Computed values

We ran HSE06 ΔSCF on r2SCAN geometries on an In atom (with a share of the trapped electrons; neighbours O at 2.16, 2.23, 2.32 and 2.39 Å; nearest metal Ga at 3.30 Å; 3.45 Å from the defect) at interstitial H (charge -1; as a hydroxyl; nearest metals Ga at 2.4 Å, Ga at 2.5 Å, Ga at 2.7 Å, In at 2.8 Å and Ga at 2.9 Å) in non-crystalline InGaZnO₄ (remark: not checked against measurements; a learned potential made the glass; it may ionize in a larger cell; metals trap two of the electrons, and in HSE06 such forms are almost never as stable as charge +1; without the cell's charged background, about 0.2 eV higher per unit of positive charge) and found that its core-level In 3d binding-energy shift (relative to its element's mean in the defect-free film) is -1.40 eV.